Computed values

| Crystal | Space group | Case | Method | Total magnetic moment per atom [μ_B/atom] |
|---|---|---|---|---|
| EuCdPb | P63mc | - | MS-B86bl | 2.3 |
| Ti₅Ru₆As | - | slab cut parallel to the (001) plane, about 13 Å thick (on the ordered crystal's own axes), with Mn for the outermost Ti | HSE06 | 0.7 |
| Mn₆Ga₅Al | Cmmm, orthorhombic | - | HSE06 | 1.8 |
| RhCoNiAl₃ | P3m1, trigonal | (112̄0) surface, 6.1 Å film | optB88-vdW | 0.0 |